{"formula": "ordered Mg0.75Zn0.25O", "sg": "Pm-3m, no. 221", "case": "-1.5% uniaxial strain along [111]", "xc": "GGA-PBE", "energy relative to the unstrained cell [meV/atom]": 2.133, "uniaxial stress, positive in tension [GPa]": -4.426}
{"formula": "ordered HfSSe0.5Te0.5", "sg": "Pm, no. 6", "case": "-1.5% uniaxial strain along [010], other dimensions held", "xc": "PBE+D3(BJ)", "energy relative to the unstrained cell [meV/atom]": 2.168, "uniaxial stress, positive in tension [GPa]": -1.730}
{"formula": "ordered W0.25Mo0.75O3", "case": "2D slab, +2% uniaxial strain in its plane, at right angles to a shortest lattice vector", "xc": "r²SCAN", "energy relative to the unstrained cell [meV/atom]": 3.991, "uniaxial stress, positive in tension [N/m]": 4.016}
{"formula": "beta-Si3N4", "sg": "P63/m", "case": "-2.25% biaxial strain in the (10-10) plane, other dimensions held", "xc": "PET-OMAD-S (machine-learned potential)", "energy relative to the unstrained cell [meV/atom]": 19.24, "mean in-plane stress, positive in tension [GPa]": -13.66}
{"formula": "ordered Ta0.25Nb0.75P", "sg": "C2, no. 5", "case": "+0.75% uniaxial strain along [100]", "xc": "WC", "energy relative to the unstrained cell [meV/atom]": 1.006, "uniaxial stress, positive in tension [GPa]": 2.829}
{"formula": "Mo6Cu7", "sg": "R-3m, no. 166", "case": "+3% biaxial strain in the (0001) plane, other dimensions held", "xc": "MACE-MPA-0 (machine-learned potential)", "energy relative to the unstrained cell [meV/atom]": 37.03, "mean in-plane stress, positive in tension [GPa]": 13.06}
{"formula": "GeS", "case": "sheet, +1.5% biaxial strain in its plane", "xc": "MACE-MPA-0 (machine-learned potential)", "energy relative to the unstrained cell [meV/atom]": 2.568, "mean in-plane stress, positive in tension [N/m]": 0.644}
{"formula": "TiSe2", "case": "2D slab, +1% biaxial strain in its plane", "xc": "GFN1-xTB (tight binding)", "energy relative to the unstrained cell [meV/atom]": 0.785, "mean in-plane stress, positive in tension [N/m]": 0.394}
{"formula": "In8Te4Se3S", "case": "sheet, +3% biaxial strain in its plane", "xc": "PET-MAD-S 1.6 (machine-learned potential)", "energy relative to the unstrained cell [meV/atom]": 12.15, "mean in-plane stress, positive in tension [N/m]": 1.629}
{"formula": "SnWO5", "sg": "Pmn21, no. 31", "case": "-1.5% biaxial strain in the (010) plane", "xc": "r²SCAN", "remark": "doubtful", "energy relative to the unstrained cell [meV/atom]": 9.197}
{"formula": "ScInSi2O7", "sg": "C2, no. 5", "case": "+1.5% shear strain between [010] and [001]", "xc": "GGA-PBE", "energy relative to the unstrained cell [meV/atom]": 0.750, "shear stress [GPa]": 1.260}
{"formula": "CdMn2ZnTe4", "sg": "Cm", "case": "+2% biaxial strain in the (001) plane", "xc": "MACE-MPA-0 (machine-learned potential)", "energy relative to the unstrained cell [meV/atom]": 3.973, "mean in-plane stress, positive in tension [GPa]": 0.974}
{"formula": "Ag6TeSe5", "sg": "P3m1, no. 156", "case": "-1.5% uniaxial strain along [0001]", "xc": "PET-OMat-S (machine-learned potential)", "energy relative to the unstrained cell [meV/atom]": 1.268, "uniaxial stress, positive in tension [GPa]": -0.977}
{"formula": "NbVO5", "sg": "Pmn21", "case": "-1% uniaxial strain along [010]", "xc": "PET-OMat-S (machine-learned potential)", "energy relative to the unstrained cell [meV/atom]": 0.360, "uniaxial stress, positive in tension [GPa]": -0.877}
{"formula": "CdZnS2", "sg": "P3m1", "case": "-1% uniaxial strain along [0001]", "xc": "AM05", "energy relative to the unstrained cell [meV/atom]": 0.669, "uniaxial stress, positive in tension [GPa]": -0.926}
{"formula": "hexagonal La2O2S", "case": "+0.75% biaxial strain in the (0001) plane", "xc": "RPBE", "energy relative to the unstrained cell [meV/atom]": 1.052, "mean in-plane stress, positive in tension [GPa]": 1.109}